DFT results

formula & space group & system & theory & remark & result \\
\hline
Cl loss from SiH3Cl* to form SiH3* and Cl* on the Si-terminated (112) facet of tetragonal-phase MoSi2 already carrying 16.9 Si adatoms per nm² & - & 1.24 nm² cell & harmonic transition-state theory on RPBE//rev-vdW-DF2 & the surface itself rearranges; the layer rearranges into a lower form than its reference; the layer has a lower arrangement that the search missed; counts from the reactant's rearranged layer; the reactant is unbound in this method, so this means little & log10 k_fwd (s⁻¹) at 200 °C 3.9; log10 k_fwd (s⁻¹) at 300 °C 5.3; log10 k_fwd (s⁻¹) at 400 °C 6.2 \\
gas-phase dissociation SiH3(NHMe) → SiH3 + NHMe & - & - & r²SCAN-D4//ωB97X-D3(BJ) & not checked against measurements & dissociation energy at 0 K 3.73 eV \\
Q³ α-cristobalite SiO2(101) surface (4.9 SiOH nm⁻²) & - & band of the rock of CH3 bonded to N (mixed with the antisymmetric N-C stretch of CH3 bonded to N; the 4th highest in wavenumber of 4 such; one mode per cell) at the reacting site after the step O-H* + SiMe2(NMe2)2 → O-SiMe2(NMe2)* + HNMe2, 1.6 nm² cell & rev-vdW-DF2 & not checked against measurements; the product may have lower forms & surface-normal component of the infrared intensity per cell 1.5 km/mol \\
Pd3B & Pnma & - & rev-vdW-DF2 & - & minimum B-B distance 3.284 angstrom; minimum B-Pd distance 2.149 angstrom; minimum Pd-Pd distance 2.732 angstrom \\
w-Al0.67Sc0.33N:In with In at 4.17% of cation sites & - & stress-free, one quasi-random Al30Sc16In2N48 cell & PBEsol & - & longitudinal bulk acoustic wave velocity along the c axis, open circuit 8.17 km s⁻¹ \\
otherwise H-terminated Si0.75Ge0.25(001)-(2×1), coherently strained to Si (−1.0% strain) & - & reaction SiH2Cl2(g) → SiH2Cl* + Cl* (dissociative adsorption) at the two atoms of one dimer (bare Ge and bare Ge), 2.36 nm² cell & HSE06-D3(BJ)//r²SCAN+rVV10 & r2SCAN+rVV10 missed its lab check on barriers; one random arrangement of the alloy & E_a (relative to the adsorbed state) 0.33 eV; E_TS − E(separated reactants) -0.20 eV; energy barrier of the reverse step 1.63 eV; overall reaction barrier, maximum energy rise from any state to a subsequent state 0.33 eV \\
oxygen vacancy defect in an amorphous Al2O3 capacitor with top and bottom Mo(110) electrodes & - & 3.7 Å from the electrode's outer plane at interface 1, in the amorphous Al2O3, at a site bonded to 3 Al, 8.9×10¹³ per cm² & r2SCAN & one site in one model; includes a wider rearrangement of the stack; not checked against measurements & defect formation energy, E_F set by the metal electrode, μ from the total energy of the O2 molecule 6.83 eV; O scavenging energy with the electrode interior taking up this site's O interstitially (negative = energy gain) 6.08 eV; energy change on moving this site's O atom to the closer interface (negative if energetically favorable) 2.32 eV \\
the aqueous cleavage of the Si-C bond of Si(OH)3-CH3 (a cluster model of a low-k organosilicate) by HF with H3O⁺ & - & 3 further explicit waters, etchant at 1 mol/L, its parts already together, associative path & ωB97M-V/SMD//B3LYP-D4 & this method missed its lab check & Gibbs free energy of association of the separated reactants into the reactant complex at 25 °C 22.4 kJ mol⁻¹; Gibbs energy change at 25 °C on going from the separated reactants to transition state 1 (Si-F formation accompanied by 3 H transfers) 64.7 kJ mol⁻¹; ΔG of the adduct intermediate with respect to the separate reactants at 25 °C 16.8 kJ mol⁻¹; ΔG(25 °C) for separated reactants → TS2 (2 H transfers accompanying Si–C cleavage) 157.7 kJ mol⁻¹; G_rel of the product complex (25 °C, reference: infinitely separated reactants) -89.0 kJ mol⁻¹ \\